Simulation summary

When In$_5$PtMg in P4/mmm is calculated with r²SCAN, the average partial charge on magnesium by Bader partitioning is 1.46 e, the average partial charge on platinum by Bader partitioning is -1.27 e and the average partial charge on indium by Bader partitioning is -0.04 e. We ran r²SCAN on Ti5In2Bi in I4/mmm and found that its plasma energy is 1.97 eV, its root-mean-square Fermi velocity is 2.06 ×10⁵ m/s, its ρ·λ is 28.1 ×10⁻¹⁶ Ω m², its minimum plasma energy ħω_p is 1.57 eV, its maximum plasma energy ħω_p is 2.14 eV and its ρλ product along the best axis is 24.0 ×10⁻¹⁶ Ω m².